DFT results

1. Ga<sub>4</sub>Te<sub>3</sub>Se in #156, at 3 GPa: r²SCAN+D3(BJ) dilatation ΔV/V -8.244 %